First-principles data

Task: estimate the DFT-LDA result for GeSe (Pnma).
Answer: shear elastic modulus 20 GPa and Young modulus 50 GPa

Q: What does DFT (PBEsol) give for TiZr5GeN2Te (#59)?
A: The shear elastic modulus is 85 GPa and the Young modulus is 216 GPa.

Q: What does DFT (r2SCAN) give for NaMgAlP2 (P21/c)?
A: The shear elastic modulus is 31 GPa and the Young modulus is 75 GPa.

Q: What does DFT (r2SCAN) give for Li2SnO3 (lithium metastannate) (#151)?
A: The shear elastic modulus is 80 GPa and the Young modulus is 198 GPa.

Task: estimate the DFT (r2SCAN) result for 2H-silver aluminium oxide.
Answer: shear elastic modulus 64 GPa and Young modulus 171 GPa

Task: estimate the DFT (r2SCAN) result for ZrGeSi (I41/amd).
Answer: shear elastic modulus 89 GPa and Young modulus 216 GPa

Task: estimate the r2SCAN+rVV10 result for Cu3PtAl4Te8 (P-4).
Answer: shear elastic modulus 16 GPa and Young modulus 44 GPa

Task: estimate the r2SCAN+rVV10 result for AlBe2CuTe4 (#31).
Answer: shear elastic modulus 34 GPa and Young modulus 85 GPa

Task: estimate the DFT (r2SCAN) result for Re4Zn3Si5O6N10 (#8) (NSP calculation).
Answer: shear elastic modulus 127 GPa and Young modulus 322 GPa

Q: What does r2SCAN+rVV10 give for BiLi3O4 (#13)?
A: The shear elastic modulus is 51 GPa and the Young modulus is 128 GPa.

Task: estimate the DFT (r2SCAN) result for BeLiN (#216).
Answer: shear elastic modulus 105 GPa and Young modulus 260 GPa

Q: What does DFT (r2SCAN) give for Hf2ScHgN2 (#194)?
A: The shear elastic modulus is 108 GPa and the Young modulus is 268 GPa.

Task: estimate the DFT (r2SCAN) result for Hf4MoGe3 (I4/mcm).
Answer: shear elastic modulus 77 GPa and Young modulus 198 GPa

Q: What does DFT (r2SCAN) give for Au2V4C3 (#187)?
A: The shear elastic modulus is 89 GPa and the Young modulus is 235 GPa.

Task: estimate the DFT (r2SCAN) result for AlVO4 (C2/m).
Answer: shear elastic modulus 87 GPa and Young modulus 225 GPa

Q: What does DFT (r2SCAN) give for B20 AlPt (#198)?
A: The shear elastic modulus is 84 GPa and the Young modulus is 221 GPa.

Q: What does DFT (r2SCAN) give for SnGa14MnAs16 (#121)?
A: The shear elastic modulus is 43 GPa and the Young modulus is 107 GPa.

Q: What does DFT (r2SCAN) give for CrTi2C3 (#194)?
A: The shear elastic modulus is 197 GPa and the Young modulus is 475 GPa.

Q: What does DFT (r2SCAN) give for Al5GaO9 (#147)?
A: The shear elastic modulus is 151 GPa and the Young modulus is 378 GPa.

Q: What does DFT (r2SCAN) give for ZnAu2 (#164)?
A: The shear elastic modulus is 21 GPa and the Young modulus is 61 GPa.

Task: estimate the DFT (r2SCAN) result for SnTlNaO4 (#62).
Answer: shear elastic modulus 38 GPa and Young modulus 101 GPa

Task: estimate the DFT (r2SCAN) result for Sr2SnSiN4 (P21).
Answer: shear elastic modulus 56 GPa and Young modulus 145 GPa

Q: What does DFT (r2SCAN) give for LuHf2Ta4N8 (P2/m)?
A: The shear elastic modulus is 164 GPa and the Young modulus is 402 GPa.

Q: What does DFT (r2SCAN) give for RhLaGeO5 (#55)?
A: The shear elastic modulus is 65.1 GPa and the Young modulus is 174 GPa.